formula & case & method & remark & binding energy of occupied level 37, counted from the highest, with levels of like energy grouped [eV] & binding energy of occupied level 38, counted from the highest, with levels of like energy grouped [eV] & binding energy of occupied level 39, counted from the highest, with levels of like energy grouped [eV] & binding energy of occupied level 40, counted from the highest, with levels of like energy grouped [eV] & binding energy of occupied level 41, counted from the highest, with levels of like energy grouped [eV] & binding energy of occupied level 42, counted from the highest, with levels of like energy grouped [eV] \\
\hline
gaseous NiCl2(thf) & name: dichloro(tetrahydrofuran)nickel & G0W0@ωB97X-D3(BJ)//ωB97X-D3(BJ) & not checked against measurements & 23.7 & 23.8 & 24.0 & 24.6 & 24.8 & 26.0 \\